Simulation summary

Formula & Space group & System & Functional & Remark & Result \\
\hline
Li2PdI6 & P-31m, #162 & atomically thin sheet, 2L & r2SCAN+D3(BJ) & - & cleaving energy 0.20 J/m² \\
Cr2Hf2C3 & P-1, #2 & Mo_Cr, site fraction 1/10 & PBEsol & - & density of states N(E) averaged over approximately EF ± 0.4 eV 0.554 states/eV per atom \\
Pd3Au3Ga2 & P-62m & (10-10) surface, 12.2 Å film & HSE06 & - & density of states N(E) averaged over approximately EF ± 0.2 eV 0.299 states/eV per atom \\
Cs3F2Cl & P-3m1, #164 & (10-10)-oriented surface, thickness t = 7.6 Å & PBEsol & - & computed bandgap energy 4.24 eV \\
Ba3SiO5 & I4/mcm, #140 & Ru_Si, site fraction 1/4 & HSE06 & - & a-axis lattice constant 7.269 Å; c-axis lattice parameter 11.58 Å; ⟨d⟩ from the doped site to its 4 NNs 1.865 Å; atomic volume change ΔΩ/Ω0 2.045 % \\
AgBiF4 & I41md, #109 & (110)-oriented surface, thickness t = 10.8 Å & BLYP & doubtful: it includes the strain energy of another functional's geometry & γ_surf 0.22 J/m² \\
Rb2PdF3Cl & Amm2, #38 & (110)-oriented surface, thickness t = 5.3 Å & r2SCAN+SOC & - & conduction band minimum below the vacuum level 3.12 eV \\
Sc3RhCo2 & P4/mmm, #123 & (110)-oriented surface, thickness t = 8.8 Å & PBEsol+DMFT & - & computed bandgap energy 0.00 eV \\
Fe3Si4 & C2/m, #12 & (010)-oriented surface, thickness t = 9.0 Å & PBEsol & doubtful: the cells may be in different spin or electronic states, so their differences needn't come from the stated change & density of states N(E) averaged over approximately EF ± 0.2 eV 0.829 states/eV per atom; spin polarization near EF -16.98 % \\
Ba2Pt4AsP & F222, #22 & - & PET-MAD-S 1.6 (machine-learned potential) & - & atomic volume 27.2 Å³ per atom \\
MgAg2SnTe3Se & Cm, #8 & - & r²SCAN & - & electron effective mass m* 0.08 m_0 \\
A15 Nb3Pt & Pm-3n & Mo substituting for Pt, 1 in 8 & HSE06 & - & density of states N(E) averaged over approximately EF ± 0.4 eV 0.743 states/eV per atom \\